Calculated properties

| crystal | symmetry | system | method | minimum N-Al distance [Å] | minimum N-Ru distance [Å] | offset of the nitrogen atom from the closest occupied aluminum site (perfect-crystal position) [Å] | distance from N to the nearest Ru vacancy [Å] |
|---|---|---|---|---|---|---|---|
| RuAl (ruthenium aluminide) | Pm-3m, No. 221 | N bound to the Al vacancy, N next to 1 Al and 4 Ru, one Ru atom moved from its own site to a site of Al | r²SCAN | 1.82 | 1.84 | 1.39 | 2.1 |